## gold yttrium telluride (AuYTe$_2$) (space group #160)
r2SCAN+D3(BJ) results
density of electronic states g(E) within roughly 0.2 eV on either side of the Fermi level: 0.430 states/eV per atom
mean carrier speed at the Fermi energy: 1.407 10⁵ m/s

## calcium manganese arsenide (CaMn$_2$As$_2$) (space group #164)
PBEsol+DMFT results
remark: not the ground state
largest long-lived d-shell local moment in the paramagnetic state: 4.056 μ_B
largest instantaneous d-shell magnetic moment: 4.135 μ_B

## lutetium indium sulfide (Lu$_3$InS) (space group #221), same cell size and shape as Sc$_3$InS
r2SCAN results
density of electronic states g(E) within roughly 0.2 eV on either side of the Fermi level: 0.364 states/eV per atom
direction-averaged Drude plasma frequency: 3.637 eV
(ρλ)_avg over directions: 21.15 10⁻¹⁶ Ω m²

## RbNa5P2 (space group P3m1)
r2SCAN results
electron band mass: 0.13 m_e

## Ba-Y compound BaY (space group #164)
PBEsol results
density of electronic states g(E) within roughly 0.2 eV on either side of the Fermi level: 1.458 states/eV per atom
direction-averaged Drude plasma frequency: 2.486 eV
free-carrier plasma energy in the ab plane: 2.517 eV
c-axis unscreened plasma energy: 2.422 eV
(ρλ)_avg over directions: 21.65 10⁻¹⁶ Ω m²
resistivity–mean free path product in the basal plane: 22.03 10⁻¹⁶ Ω m²

## Mg2NBr (space group R-3m)
LDA results
θ$_D$ from the mean sound velocity: 506.8 K

## magnesium cadmium mercury selenide (MgCd$_4$Hg$_3$Se$_8$) (space group #156)
HSE06 results
theoretical direct gap E$_g$,dir: 0.758 eV

## ZrRhAs (space group F-43m)
PBEsol results
remark: without LO-TO splitting
ω$_{max}$(Γ): 227 cm^-1

## calcium lead fluoride (CaPbF$_6$) (space group #225), at 2 GPa
BLYP results
remark: without LO-TO splitting
ω$_{max}$(Γ): 554 cm^-1

## La-Ag-In compound LaAg$_4$In (space group #65)
PBEsol results
formation enthalpy: -0.3 eV/atom

## Ba2SrCaO4 (space group P2/m)
PBEsol results
bulk modulus B$_0$: 87 GPa

## Cd6Zn2SSe7 (space group P3m1), +4.5% biaxial strain in the (0001) plane, other dimensions held
HSE06 results
average nearest-neighbour interatomic distance: 2.635 angstrom
shortest Cd–neighbor distance in the first coordination shell: 2.589 angstrom
longest Cd bond length in the first coordination shell: 2.716 angstrom

## zirconium aluminum selenide (ZrAlSe) (space group #129)
r2SCAN results
density: 5.490 g/cm3
average nearest-neighbour interatomic distance: 2.721 angstrom
length of lattice vector a: 3.705 angstrom
lattice parameter c: 8.690 angstrom
average distance from the Al site to its 4 nearest neighbors: 2.620 angstrom

## rhodium copper arsenide (RhCuAs) (space group #216)
PBEsol results
formation enthalpy: -0.1 eV/atom

## lanthanum tantalum oxide (LaTaO$_4$) (space group #88), +2.4% (001) biaxial strain
vdW-DF-cx results
theoretical direct gap E$_g$,dir: 4.662 eV

## V-Os compound V$_5$Os (space group #65)
PBEsol results
cell volume per atom: 13 Å³/atom